[DD-PBE0 on HSE06 geometries] monoclinic ZrO2 in P21/c, C on O's site next to Ta on Zr's site, charge 0, spin 1/2, on the O site with 4 Zr at a mean 2.21 Å, about C1 symmetry, nucleus: Ta with 6 O at 1.95 to 2.28 Å and 1 C at 2.04 Å, part of the defect, 2.04 Å from the atom with the most spin (remark: transition-metal guests' couplings missed their lab check; this charge is never the stable one; the isotropic part lacks core polarization): axial ¹⁸¹Ta hyperfine coupling b (A∥ = a + 2b) = 3.33 MHz